Calculated properties

| formula | symmetry | theory | result | observed |
|---|---|---|---|---|
| Ni3AsO6 | P1 | r²SCAN+U | enthalpy of formation -1.26 eV per atom | - |
| Na2ZrS3 | Immm | rev-vdW-DF2 | enthalpy of formation -1.50 eV per atom | - |
| B33 ZrNi | Cmcm | GGA-PBE | magnetic moment 0.00 μB per atom | - |
| FeF3 | Pm-3m | HSE | largest local moment 4.11 μB; saturation magnetic polarisation Js 0.00 T; E(lowest non-FM order) − E(FM) -157 meV per magnetic atom | FeF3 (R-3c): saturation magnetisation = 0.004 T (300 K, weak net moment of antiferromagnet); FeF3 (pyrochlore, Fd-3m): ordered moment = 3.32 μB (for Fe, neutron diffraction) |
| NaClO4 | Cmcm | GGA-PBE | crystal density 2.20 g/cc; formation energy with respect to competing phases 59 meV/atom; atomisation energy per atom 3.06 eV per atom | density = 2.5 g/cm³ (orthorhombic, single crystal), cohesive energy = 2.818 eV per atom |
| GdTiVB6 | Pmma | GGA-PBE | modulus of rigidity (G) 211 GPa; Young's modulus E 479 GPa | - |
| Ra4TiSi3O12 | Pm | HSE | calculated band gap Eg 5.70 eV | - |
| Ba2LuBeO3(BO3) | Cm | r²SCAN | crystal density 6.20 g/cc; formation energy with respect to competing phases 5 meV/atom; atomisation energy per atom 6.41 eV per atom | - |